First-principles data

According to DD-RSH-CAM, substitutional tungsten on the silicon site in 4H-SiC (lattice site of multiplicity 2 and Wyckoff letter a, bonded to 4 C, bond lengths averaging 1.88 Å) has a 0–0 transition energy for hole capture starting from charge state 0 of 1.74 eV, a structural relaxation energy after a defect of charge 0 captures a hole of 0.34 eV, an average vibrational quantum for hole capture by a center of charge 0 of 91 meV, a lower bound to the Huang-Rhys S factor for hole capture at a centre in charge state 0 of 3.8, a classical activation energy for non-radiative capture of a hole by the defect with charge 0 of 1.43 eV and an emission peak energy for radiative hole capture in charge state 0 of 1.40 eV.